At the r2SCAN meta-GGA level, KTbTe2 (R-3m) shows a crystal density of 5.25 g/cm^3 and a decomposition energy ΔEd (compound minus competing phases) of -152 meV per atom.

At the r2SCAN+rVV10 level, CdZn4Se4S (Imm2) shows a bulk modulus B of 67 GPa.